Zn4S2SeTe (I-4) / GGA-PBEsol / ΔEf -0.66 eV per atom